Compound & System & Functional & Remark & Result \\
\hline
H-covered 4H-SiC(0001) & reaction H* + H* → H2(g) (recombinative desorption) at two neighbouring top atoms (Si-H and Si-H), 0.98 nm² cell & RPBE//r²SCAN+rVV10 & r2SCAN+rVV10 missed its lab check on barriers; a spin crossing wasn't calculated & forward activation energy 2.96 eV; energetic span of the reaction path, desorption included (largest rise from any state to a later one) 2.96 eV \\
methylated amorphous SiO$_2$ with 2.8 × 10¹⁴ Si-CH$_3$/cm² and 1.4 × 10¹⁴ OH/cm² (SiOCH model) & reaction Mo(MeCp)(CO)2(NO) → Mo(MeCp)(CO)(NO)* + CO (Mo(MeCp)(CO)2(NO) = dicarbonyl(methylcyclopentadienyl)(nitrosyl)molybdenum), 1.45 nm² cell & ωB97M-V//r²SCAN+rVV10 & r2SCAN+rVV10 missed its lab check on barriers; from a constrained structure, not a true saddle; one patch of a glass that a learned potential made; the slab may have a lower form & reaction barrier from the adsorbed state 1.79 eV; apparent activation energy relative to the separated reactants 0.86 eV \\